hybrid DFT (HSE06) run on wurtzite AlN (P63mc), Y on Al's site, charge +1, spin 1/2, about Cs symmetry, nucleus: Al with 4 N at 1.86 to 1.90 Å, 5.27 Å from the atom with the most spin, mean of 2 alike (remark: the isotropic part lacks core polarization) finished: principal ²⁷Al hyperfine value (smallest in size) = 2.11 MHz, principal ²⁷Al hyperfine value (middle in size) = 2.33 MHz, principal ²⁷Al hyperfine value (largest in size) = 2.70 MHz
hybrid DFT (HSE06) run on corundum (alumina), complex formed by a magnesium-on-aluminum substitution and a zirconium-on-aluminum substitution, charge -1, spin 1/2, about C1 symmetry, nucleus: Al with 6 O at 1.78 to 2.00 Å, 3.62 Å from the atom with the most spin (remark: the isotropic part lacks core polarization) finished: principal ²⁷Al hyperfine value (smallest in size) = 23.8 MHz, principal ²⁷Al hyperfine value (middle in size) = 24.0 MHz, principal ²⁷Al hyperfine value (largest in size) = 27.4 MHz